Simulation summary

1. BiCrPaO5 (space group C2/c): r2SCAN+U electron effective mass m* 1.50 m_e
2. Sc3Zr5 (space group Cmmm): r2SCAN small-sphere absorption in water over the 400–700 nm range 18 μm²/μm³, small-sphere absorption in water over the 700–1350 nm range 4.9 μm²/μm³
3. PdInSn (space group #216): r2SCAN Drude plasma energy ħΩ_p 7.20 eV, rms band velocity at the Fermi level 11.4 ×10⁵ m/s, ρ·λ 11.4 ×10⁻¹⁶ Ω m²
4. Ba<sub>4</sub>RuCuZn<sub>2</sub> (space group #187): r2SCAN+rVV10 electron occupation of the 3d subshell per zinc atom 10, occupied Zn 3d band centre relative to E<sub>F</sub> -7.18 eV
5. RbTlSe<sub>3</sub> (space group #36): r2SCAN+rVV10 electron effective mass m* 0.49 m_e
6. La2Th5O13 (space group R3m): r2SCAN average volume of lanthanum atoms by Bader partitioning 20.6 Å^3, average volume of thorium atoms by Bader partitioning 17.2 Å^3, average volume of oxygen atoms by Bader partitioning 14.2 Å^3
7. RbIn<sub>2</sub>CrF<sub>6</sub> (space group #58): r2SCAN+U m*<sub>DOS</sub> (electrons) 0.82 m_e, effective density of states for electrons at room temperature 1.9e+19 cm⁻³, CB1–CB2 separation within the CBM spin channel 0.00 eV, absolute energy difference between the majority- and minority-spin conduction band edges 0.54 eV, effective mass of holes 4.9 m_e, valence band DOS mass 3.8 m_e
8. CaCuIn<sub>4</sub> (space group #63): r2SCAN DOS(E<sub>F</sub>) 0.28 per eV per atom
9. Ag<sub>7</sub>SbTe<sub>6</sub> (space group #146): r2SCAN+rVV10 N(E<sub>F</sub>) including spin-orbit coupling 0.50 per eV per atom
10. Mg<sub>3</sub>Rh<sub>2</sub>Ga<sub>2</sub> (space group #166): r2SCAN V<sub>zz</sub>(Rh) 2.23 ×10²¹ V/m², electric field gradient asymmetry η at the rhodium nucleus 0.00, V<sub>zz</sub>(Ga) 9.13 ×10²¹ V/m², electric field gradient asymmetry η at the gallium nucleus 0.00, absolute value of eQV_zz/h at the gallium nucleus 37.8 MHz, highest-frequency Ga NQR line 18.9 MHz
11. Sr2LuRuO6 (space group P21/c): r2SCAN ratio of bulk to shear moduli (K/G) 1.99, longitudinal wave velocity 6.19 km s⁻¹, shear sound velocity 3.40 km s⁻¹, mean acoustic wave velocity 3.79 km s⁻¹, Debye temperature 475 K, κ<sub>ph</sub>,min 1.3 W/(m·K)
12. Zr<sub>2</sub>TiSi<sub>2</sub> (space group #127): r2SCAN ΔE<sub>f</sub> -0.90 eV atom⁻¹
13. CaAu<sub>2</sub>Ga<sub>2</sub> (space group #139): r2SCAN electron occupation of the 5d subshell per gold atom 9.6, occupied Au 5d band centre relative to E<sub>F</sub> -5.20 eV, electron occupation of the 4s subshell per gallium atom 1.3, occupied Ga 4s band centre relative to E<sub>F</sub> -6.40 eV, electron occupation of the 4p subshell per gallium atom 2.4, occupied Ga 4p band centre relative to E<sub>F</sub> -3.64 eV
14. ScRu<sub>2</sub>RhGa<sub>4</sub> (space group #166): r2SCAN ΔE<sub>f</sub> -0.54 eV atom⁻¹
15. Fr<sub>2</sub>Pu<sub>2</sub>O<sub>7</sub> (space group #12): r2SCAN hole effective mass along a 1.3 m_e, b-axis hole mass m<sub>h</sub>,b 2.4 m_e
16. LiMgHf<sub>2</sub>Rh<sub>4</sub> (space group #166): r2SCAN N(E<sub>F</sub>) including spin-orbit coupling 0.34 per eV per atom, SOC-corrected cohesive energy 5.37 eV atom⁻¹
17. Li<sub>8</sub>Mn<sub>2</sub>Pa<sub>2</sub>O<sub>11</sub> (space group #1): r2SCAN+U magnetic moment 0.00 μB/atom
18. Sc<sub>4</sub>SbAs<sub>2</sub>Se (space group #10): r2SCAN Im ε<sub>inter</sub> at ħω = 0.5 eV 3.2, Im ε<sub>inter</sub> at ħω = 0.75 eV 4.0, Im ε<sub>inter</sub> at ħω = 1 eV 6.0, Im ε<sub>inter</sub> at ħω = 1.25 eV 8.4, Im ε<sub>inter</sub> at ħω = 1.5 eV 8.9, Im ε<sub>inter</sub> at ħω = 2 eV 10
19. V2Pd9Pt (space group P4/mmm): r2SCAN unsigned on-site spin magnetic moment (V, w/ SOC) 1.64 μB
20. BaPt<sub>2</sub>Zn<sub>2</sub> (space group #139): r2SCAN modulus of rigidity 28.1 GPa, Young modulus 76.3 GPa, Poisson's coefficient ν 0.36, density 10.5 g/cm^3, bulk modulus of elasticity 89.6 GPa, Ranganathan–Ostoja-Starzewski anisotropy index 0.56
21. CsLi<sub>6</sub>NbO<sub>6</sub> (space group #166): r2SCAN+SOC valence-band spin splitting 0.00 meV, valence-band spin-splitting constant 0.00 eV Å, energy separation of the spin-split conduction bands 0.00 meV, conduction-band spin-splitting coefficient α 0.00 eV Å
22. Ge2V2O7 (space group C2/c): r2SCAN+U largest on-site spin moment (sphere-integrated) 1.45 μB, energy by which the best altermagnetic configuration is favored over the best non-altermagnetic one -1.8 meV per magnetic atom
23. EuPb3 (space group Pm-3m): r2SCAN average imaginary part of the interband relative permittivity (800–2500 nm) 84
24. K2BaMo2O8 (space group R-3m): r2SCAN modulus of rigidity 16.5 GPa, Young modulus 43.5 GPa, Poisson's coefficient ν 0.32, density 4.00 g/cm^3, bulk modulus of elasticity 39.1 GPa, Ranganathan–Ostoja-Starzewski anisotropy index 0.29
25. BaAcON (space group #29): r2SCAN+rVV10 average volume of barium atoms by Bader partitioning 28.2 Å^3, average volume of actinium atoms by Bader partitioning 27.1 Å^3, average volume of oxygen atoms by Bader partitioning 19.2 Å^3, average volume of nitrogen atoms by Bader partitioning 23.1 Å^3
26. YMgGa3 (space group Cmcm): r2SCAN average partial charge on yttrium by Bader partitioning 1.65 e, average partial charge on magnesium by Bader partitioning 1.54 e, average partial charge on gallium by Bader partitioning -1.06 e
27. Ta<sub>2</sub>VRu<sub>5</sub> (space group #55): r2SCAN real part of the relative permittivity at 633 nm 18, dielectric loss factor ε″ at 633 nm wavelength 32
28. K6FeBr8 (space group I4/mmm): r2SCAN+U+rVV10 V/N 35.7 Å³/atom
29. Cu<sub>2</sub>Si (space group #71): r2SCAN color coordinate L* 85, CIELAB a* (+ red, − green) -4, CIELAB yellow-blue coordinate b* 3, CIELAB chroma 5
30. Rb<sub>4</sub>H<sub>2</sub>IBr (space group #10): r2SCAN+rVV10 ΔE<sub>f</sub> -1.02 eV atom⁻¹
31. NaPmBr4 (space group P2/m): r2SCAN+rVV10 V/N 32.6 Å³/atom
32. LaCrTaO6 (space group P-31c): r2SCAN+U minimum chromium–oxygen bond distance d<sub>min</sub> 1.92 Å, minimum tantalum–oxygen bond distance d<sub>min</sub> 1.98 Å, minimum lanthanum–oxygen bond distance d<sub>min</sub> 2.45 Å